Experimentally, unstrained WB (I41/amd) has a band gap of 0 eV (a metal, no gap).
Task: estimate the r²SCAN result for MoB-type WB (+1.6% biaxial strain in the (001) plane, other dimensions held).
Answer: calculated VBM–CBM gap 0.0 eV

Q: What does r²SCAN give for NaBiS2 in P4/mmm?
A: The cell volume per atom is 23 Å^3/atom.